Simulation summary

Formula; Symmetry; System; Functional; Remark; Result
hexagonal Ru9Co; No. 187; -; BEEF-vdW; -; "density of states within about 0.2 eV of the Fermi level 0.941 states/eV per atom; spin polarisation near the Fermi level -5.30 %; largest spin moment on one atom 1.404 μB"
orthorhombic Lu2Co3NiSi4; No. 21; -; PBEsol; doubtful; density of states within about 0.2 eV of the Fermi level 0.634 states/eV per atom
tetragonal TiW8; No. 139; -; LDA; -; density of states within about 0.2 eV of the Fermi level 0.371 states/eV per atom
trigonal Fe7RhNi2; No. 156; -; LDA; doubtful; "density of states within about 0.2 eV of the Fermi level 1.364 states/eV per atom; spin polarisation near the Fermi level -6.79 %; largest spin moment on one atom 2.205 μB"
tetragonal EuAg2GeSi; No. 107; -; PBEsol+SOC; -; "density of states within about 0.2 eV of the Fermi level 1.146 states/eV per atom; largest spin moment on one atom 6.423 μB; largest orbital moment on one atom, in size 0.499 μB"
Pt2Si; I4/mmm; +1.2% biaxial strain in the (100) plane; HSE06; -; "density of states within about 0.2 eV of the Fermi level 0.202 states/eV per atom; mean Fermi velocity 12.86 10⁵ m/s; energy relative to the unstrained cell 4.237 meV/atom; mean in-plane stress, positive in tension 3.137 GPa"
rhombohedral Ta5C3As2; No. 166; -; r2SCAN+SOC; -; density of states within about 0.2 eV of the Fermi level 0.372 states/eV per atom
rhombohedral LiTmSe2; No. 166; -; PBEsol; -; "density of states within about 0.2 eV of the Fermi level 2.308 states/eV per atom; mean Fermi velocity 0.655 10⁵ m/s; spin polarisation near the Fermi level -89.38 %; largest spin moment on one atom 1.570 μB"